First-principles data

| Compound | Space group | System | Method | Remark | Result |
|---|---|---|---|---|---|
| H$_2$MnAsO$_5$ | C2/c | - | r2SCAN+rVV10 | not the ground state | maximum site-projected spin moment 3.446 Bohr magnetons |
| Cs$_2$NaFeH$_6$ | P$\bar{3}$m1 | - | HSEsol | - | maximum site-projected spin moment 1.101 Bohr magnetons |
| KRuOCl$_4$ | C2/m | - | HSE06+D3(BJ) | - | maximum site-projected spin moment 0.729 Bohr magnetons |
| MnSn4Te5 | I4 | (110) surface, 20.7 Å film | EV93 | not the ground state | maximum site-projected spin moment 4.293 Bohr magnetons |
| La$_2$CrGa$_6$ | Fm$\bar{3}$m | - | PBEsol | not the ground state | maximum site-projected spin moment 1.890 Bohr magnetons; Poisson's ratio (Voigt–Reuss–Hill average) 0.267; v$_L$ (polycrystal) 4.384 km s⁻¹; aggregate shear-wave velocity V$_S$ 2.470 km s⁻¹; elastic Debye temperature θ$_D$ 304.0 K |
| Ga2MnWO8 (0 1 0) | Cmmm, no. 65 | 10.0 Å slab | r2SCAN+rVV10 | - | maximum site-projected spin moment 2.649 Bohr magnetons |
| RuGaF$_6$ | R$\bar{3}$ | - | r2SCAN+rVV10 | - | maximum site-projected spin moment 0.731 Bohr magnetons |
| Sr$_{12}$Cd$_8$GeP$_{15}$ | Cm | - | r²SCAN | doubtful: the moment doesn't fit the electron count, so bands are partly filled on this k-mesh | maximum site-projected spin moment 0.088 Bohr magnetons |